Calculated properties

Task: estimate the DFT-PBEsol result for the (11-20) surface of MgBeSe2 (P3m1) (5.8 Å film).
Answer: surface energy 0.4 J/m2